DFT results

formula	space group	case	method	enthalpy of formation [eV per atom]	experiment
CaCu4Si3	P4/mmm	-	r2SCAN meta-GGA	-0.25	-
zincblende BePo	-	-	r2SCAN meta-GGA	-0.14	-
ordered TiGe0.5Si1.5	Pmmn	-	r2SCAN meta-GGA	-0.50	-
Hf8Si(CN2)15N2	P1	-	r2SCANh	-0.62	-
KCo2In9	P6/mmm	-	r2SCAN+rVV10	-0.11	-
CuHg3Cd8Te12	P1	-	r2SCAN+rVV10	-0.37	-
NdNiSn	Pnma	-	r2SCAN meta-GGA	-0.65	-
SrZn15Ge16As8P24	P1	no spin	r2SCANh	-0.28	-
Sc4TaN5	P63/mmc	-	r2SCAN+rVV10	-2.13	-
Mn3WS6	R3	-	r2SCAN meta-GGA	-0.79	-
Nd3Te2	Pnma	-	r2SCAN meta-GGA	-1.35	-
Ni7RhSi8	P-1	-	r2SCAN meta-GGA	-0.52	-
ScF	Fm-3m	non-spin-polarized	r2SCAN meta-GGA	-1.95	-
Zn4V2O9	P21	-	HSE06 hybrid DFT	-1.96	-
ordered In0.75Al0.25As	P-43m	-	r2SCAN+rVV10	-0.41	-
Sb2Se2S	Pnma	-	r2SCAN+rVV10	-0.30	-
2H-CuCoO2	-	-	r2SCAN+U+rVV10	-1.04	-
LaAlGe	I41md	-	r2SCAN+rVV10	-0.81	-
Cu2BeGeS4	I-4	-	r2SCAN+rVV10	-0.63	-
Ca7Ag16GaTe16	P-3m1	-	HSEsol	-0.74	-
Sc4SiS3	I4/mmm	-	revTPSS	-1.73	-
CaZn2	Imma	-	r2SCAN+rVV10	-0.31	formation enthalpy = -22.5 kcal/mol, or -0.325 eV/atom (298 K)
Ti16O	P-3m1	non-spin-polarized	r2SCAN meta-GGA	-0.35	-
Bi8Zn16NbV7O48	P1	-	r2SCAN meta-GGA	-1.93	-